DFT results

Compound; Symmetry; Functional; Remark; Result
Ag2VO2(AsO4); P-1; DFT (r2SCAN); -; "maximum phonon wavenumber 970 cm^-1; highest zone-centre LO frequency 967 cm^-1; mean phonon frequency 350 cm^-1; T_D derived from the average phonon frequency 672 K; maximum phonon gap 167 cm^-1; zero-point energy (ZPE) 65.1 meV per atom"
BaYCuTe3; Cmcm; r2SCAN+rVV10; -; "maximum phonon wavenumber 200 cm^-1; highest zone-centre LO frequency 200 cm^-1; mean phonon frequency 103 cm^-1; T_D derived from the average phonon frequency 197 K; maximum phonon gap 0 cm^-1; zero-point energy (ZPE) 19.1 meV per atom"
Zn8Se7S; F-43m, cubic; DFT (r2SCAN); -; "maximum phonon wavenumber 295 cm^-1; highest zone-centre LO frequency 290 cm^-1; mean phonon frequency 161 cm^-1; T_D derived from the average phonon frequency 309 K; maximum phonon gap 36 cm^-1; zero-point energy (ZPE) 29.9 meV per atom"
TbO(OH); P21/m; DFT (r2SCAN); -; "maximum phonon wavenumber 3813 cm^-1; highest zone-centre LO frequency 3813 cm^-1; mean phonon frequency 631 cm^-1; T_D derived from the average phonon frequency 1210 K; maximum phonon gap 2988 cm^-1; zero-point energy (ZPE) 117.3 meV per atom"
YMnTeO6; C2/c, monoclinic; r2SCAN+U; -; "maximum phonon wavenumber 766 cm^-1; highest zone-centre LO frequency 765 cm^-1; mean phonon frequency 381 cm^-1; T_D derived from the average phonon frequency 731 K; maximum phonon gap 14 cm^-1; zero-point energy (ZPE) 70.9 meV per atom"
Ba7Ti(BO3)6; R-3, rhombohedral; DFT (r2SCAN); -; "maximum phonon wavenumber 1348 cm^-1; highest zone-centre LO frequency 1348 cm^-1; mean phonon frequency 446 cm^-1; T_D derived from the average phonon frequency 855 K; maximum phonon gap 175 cm^-1; zero-point energy (ZPE) 82.9 meV per atom"
NiPd3O6; Cmmm; r2SCAN+U; "has imaginary modes; may be too low, without LO-TO splitting"; maximum phonon wavenumber 759 cm^-1
BaZn5; Cmcm, orthorhombic; DFT (r2SCAN); -; "maximum phonon wavenumber 237 cm^-1; mean phonon frequency 122 cm^-1; T_D derived from the average phonon frequency 234 K; maximum phonon gap 0 cm^-1; zero-point energy (ZPE) 22.7 meV per atom; specific isochoric heat capacity c_v at T = 298 K 0.312 J g⁻¹ K⁻¹"
Mn5B3; I4/mcm; DFT (r2SCAN); -; "maximum phonon wavenumber 747 cm^-1; mean phonon frequency 368 cm^-1; T_D derived from the average phonon frequency 706 K; maximum phonon gap 85 cm^-1; zero-point energy (ZPE) 68.4 meV per atom; specific isochoric heat capacity c_v at T = 298 K 0.495 J g⁻¹ K⁻¹"
Mg3VO4; Cmmm, orthorhombic; r2SCAN+U; -; "maximum phonon wavenumber 684 cm^-1; highest zone-centre LO frequency 684 cm^-1; mean phonon frequency 386 cm^-1; T_D derived from the average phonon frequency 741 K; maximum phonon gap 0 cm^-1; zero-point energy (ZPE) 71.8 meV per atom"
La2Cu2O5; C2/m; DFT (r2SCAN); -; "maximum phonon wavenumber 664 cm^-1; highest zone-centre LO frequency 664 cm^-1; mean phonon frequency 279 cm^-1; T_D derived from the average phonon frequency 536 K; maximum phonon gap 24 cm^-1; zero-point energy (ZPE) 51.9 meV per atom"
Ba2HOAt; C2/m, monoclinic; r2SCAN+rVV10; -; "maximum phonon wavenumber 967 cm^-1; highest zone-centre LO frequency 952 cm^-1; mean phonon frequency 265 cm^-1; T_D derived from the average phonon frequency 508 K; maximum phonon gap 244 cm^-1; zero-point energy (ZPE) 49.3 meV per atom"